When F-43m CuBr (100) on top of Fm-3m Ar (100) is calculated with r2SCAN+rVV10 with HSE06 band edges, the valence band offset of the film with respect to the substrate is 5.23 eV and the conduction band offset of the film with respect to the substrate is -3.00 eV.

We ran r2SCAN+rVV10 with HSE06 band edges on P4_2/mnm SnO2 (101) on top of R-3m Sb2Te3 (0001) and found that its valence band offset of the film with respect to the substrate is -2.81 eV and its conduction band offset of the film with respect to the substrate is -0.172 eV.

We ran r2SCAN+rVV10 with HSE06 band edges on P3121 GeO2(10-10) on Fd-3m Si(110) and found that its valence band offset of the film with respect to the substrate is -3.70 eV and its conduction band offset of the film with respect to the substrate is 0.616 eV.

When F-43m GaAs(110) on I4/mmm Sr3Ti2O7(001), fit 2 is calculated with r2SCAN+rVV10 with HSE06 band edges, the valence band offset of the film with respect to the substrate is 2.66 eV and the conduction band offset of the film with respect to the substrate is 0.513 eV.